Calculated properties

Compound  Space group  Case  Theory  Remark  Result
Zr  P63/mmc  Si migration by the interstitial mechanism  RPBE on r2SCAN geometries  not checked against measurements  solution energy at the highest saddle (against bulk Si) 0.86 eV
tetragonal WSi2  I4/mmm  In hopping between interstitial positions  RPBE on r2SCAN geometries  not checked against measurements; may not be converged with the cell's size; a lower, disordered structure isn't counted  solution energy at the highest saddle (against bulk In) 10.12 eV